Computed values

one N2 molecule on free-standing graphene with a divacancy whose 4 rim atoms are replaced by O by rev-vdW-DF2 on r²SCAN+rVV10 geometries (remark: r2SCAN+rVV10 missed its lab check on the few such cases measured; partly strain, at r2SCAN+rVV10's lattice constant) -> permeation transition-state energy relative to the gas phase 4.49 eV, penetration barrier relative to the physisorption minimum 4.63 eV